First-principles data

Compound	Case	Theory	Remark	Segregation energy from a substitutional site in bulk NiAl (negative if bound) [eV]
Al-substituting Ni at the [001] symmetric tilt Σ5 (310) grain boundary in CsCl-type NiAl	substitutional at Al, d = 1.3 Å from the GB plane, antisite coverage 1 per 0.78 nm²	r2SCAN	not checked against measurements	-0.61